DFT-r2SCAN gives an In atom (bonded to 6 O; 4.00 Å from the defect) at interstitial H (charge -1; as H on metal; nearest metals In at 1.7 Å, Ga at 1.9 Å, Ga at 2.9 Å, In at 3.4 Å and In at 3.5 Å) in InGaZnO4 in the amorphous state (remark: not checked against measurements; a learned potential made the glass; usually not the lowest form at this charge; without the cell's charged background, about 0.2 eV higher per unit of positive charge; with the core hole its sign may differ) an initial-state In 1s binding-energy shift (relative to its element's mean in the defect-free film) of -0.14 eV and an initial-state In 1s binding-energy shift (relative to the same atom without the defect) of -0.16 eV.